Simulation summary

With PBEsol, we obtain for Pt₃Fe (P6₃/mmc, hexagonal) (remark: doubtful) a spin polarisation in the vicinity of the Fermi level of -24.68 %.
Calculations on the (1 0 0) surface of Pd₂NpGe₂ (I4/mmm, tetragonal) (t_film = 8.2 Å) with HISS yield a spin polarisation in the vicinity of the Fermi level of 18.52 %.
Calculations on Ni₆Au₅Mn (Pmm2, orthorhombic) with PBEsol yield a spin polarisation in the vicinity of the Fermi level of -23.83 %.
Calculations on Fe₂O₃ (R-3c, rhombohedral) with PBEsol yield a spin polarisation in the vicinity of the Fermi level of -78.65 % and a largest local spin magnetic moment μ_spin of 0.893 μ_B. In the lab, it shows an ordered moment of 4.9 μB (hematite, for Fe, bulk).
With PBEsol, we obtain for the (1 0 0) surface of CuPd₆Fe₂ (Fmmm, orthorhombic) (t_film = 5.8 Å) (remark: doubtful) a spin polarisation in the vicinity of the Fermi level of -48.54 %.
With HISS, we obtain for Au_Nb in Co₂Nb (Fd-3m, cubic) (1/8 substitution) a spin polarisation in the vicinity of the Fermi level of 18.87 % and a largest local spin magnetic moment μ_spin of 2.185 μ_B.
Calculations on a neutral Co-on-Sc antisite in Sc2CoAl3 (P63/mmc) (36-atom cell) with r2SCAN yield a spin polarisation in the vicinity of the Fermi level of -9.95 % and a largest local spin magnetic moment μ_spin of 1.819 μ_B.
With HISS, we obtain for Si_C (next to 6 Cr) in GaCrTaC (P-3m1, trigonal) (1/8 substitution) a spin polarisation in the vicinity of the Fermi level of 13.15 %, a total spin moment ms of the cell of 24.12 μ_B and a largest local spin magnetic moment μ_spin of 3.120 μ_B.
Calculations on Mn_Pd× in MnPdSrGe₂ (I-4m2, tetragonal) (simulation box of 25 atoms) with LDA (remark: doubtful: the run may have ended in a false, metastable or unconverged electronic or spin state) yield a spin polarisation in the vicinity of the Fermi level of -5.44 % and a total spin moment ms of the cell of 18.16 μ_B.
With TASK, we obtain for a sheet of CoSeBr (Pmmn, orthorhombic) (1 layer thick) (remark: doubtful) a spin polarisation in the vicinity of the Fermi level of 22.36 %.
Calculations on Mg substituting for Ni in Ni3In (P63/mmc) (1 in 18) with HSE06 yield a spin polarisation in the vicinity of the Fermi level of -18.43 %, a total spin moment ms of the cell of 8.437 μ_B and a largest local spin magnetic moment μ_spin of 0.779 μ_B.
Calculations on a vanadium-on-Zr substitution in ordered Zr₃In₀.₅Al₀.₅ (Pm-3, cubic) (1/24 substitution) with r2SCAN yield a spin polarisation in the vicinity of the Fermi level of 4.36 %, a total spin moment ms of the cell of 2.817 μ_B and a largest local spin magnetic moment μ_spin of 2.158 μ_B.